Calculated properties

1. Sr3TaAs3O (Pnma, orthorhombic): r²SCAN+rVV10 E_form -1.69 eV atom⁻¹
2. Ti3Ge7TcSiF32 (Cm): r²SCAN+rVV10 density ρ 3.71 g cm⁻³, E_hull (compound itself excluded from the hull) 67 meV per atom, cohesive energy 4.67 eV atom⁻¹
3. SrSi7N10 (Pc): DFT-r2SCAN elastic shear modulus 104 GPa, tensile modulus 257 GPa
4. HfPt11B3 (P-6m2, hexagonal): DFT-r2SCAN E_form -0.39 eV atom⁻¹
5. Si2N2Te (Cmc2_1, orthorhombic): DFT-r2SCAN net magnetization 0.00 μ_B/atom
6. CoSn-type NiIn (10-10), without spin polarization: DFT-r2SCAN γ_surf 1.33 J/m²
7. TaW4C5 (P6_3/mmc, hexagonal): DFT-r2SCAN elastic shear modulus 231 GPa, tensile modulus 578 GPa
8. Mg25SnSe27 (Cm, monoclinic): r²SCAN+rVV10 E_form -1.36 eV atom⁻¹